DFT results

HSEsol gives InN₃Sc₂ (P3̄m1) (-2% biaxial strain parallel to (101̄0)) a computed lowest direct band-gap energy E_dir of 2.495 eV.
DFT-PBE predicts that HfWN2 (P-6m2) has a cell volume per atom of 11 Å^3/atom.
DFT-PBEsol predicts that a 2D sheet of AlI₂Pd₅ (in-plane uniaxial ε = +0.75%, ⊥ shortest lattice translation) has a vacuum work function of 4.3 eV.
DFT-PBEsol gives CaH₄Mg (P4/mmm) an E_f of -0.3 eV per atom.